Ga3BP4 (R3m), uniaxial strain ∥ [0001]: +2% | rVV10 | strain energy per atom: 4.232 meV/atom | uniaxial stress σ (positive in tension): 3.654 GPa
Ta2Mo3 (R-3m) | WC | average DOS within approximately ±0.2 eV of the Fermi level: 0.487 states/eV per atom